First-principles data

* bare Ru(0001) vs. a-SiO₂ (4.1 OH/nm²), initial uptake of (ethylcyclopentadienyl)(pyrrolyl)ruthenium after the inhibitor acetic acid (100 Pa; a layer with a one-molecule gap in each cell wherever it stays), P_prec = 10 Pa: transition-state theory on r²SCAN+rVV10 (no better than guessing on published processes) (remark: this method missed its lab check on sticking probabilities; first steps on ideal surfaces, not a film's selectivity; one patch of a glass that a learned potential made; the slab has a lower form; this approach missed its lab check on selectivity; uptake on Ru(0001) is rough; uptake on SiO2 may be too low) base-10 logarithm of the uptake rate on Ru(0001) relative to SiO₂ at 150 °C -5.4, base-10 logarithm of the uptake rate on Ru(0001) relative to SiO₂ at 250 °C -4.2